Within LAK ΔSCF on r2SCAN geometries, an Al atom (bonded to 4 O at 1.83 to 1.92 Å and 1 W at 3.22 Å; 2.0 Å from the defect's centre; 2.8 Å into the amorphous Al2O3 from the electrode's outer plane) at an O vacancy (1.4 Å outside the electrode's outer plane) in a stack of amorphous Al2O3 between W(110) electrodes with 6.2 more O per nm² (remark: atoms' shifts narrowly missed their lab check; one small model of the interface; the stack has a lower, rebuilt form; the oxide's binding energies are probably too high) is found to have an Al 2p CEBE (zero at EF, scale calibrated to one measured line) of 74.54 eV.